Calculations on La2MgIr3Sn4 (P-4m2) with r2SCAN meta-GGA yield a mean Bader basin volume (La) of 22.9 Å³, a mean Bader basin volume (Mg) of 6.5 Å³, a mean Bader basin volume (Ir) of 27.5 Å³ and a mean Bader basin volume (Sn) of 23.2 Å³.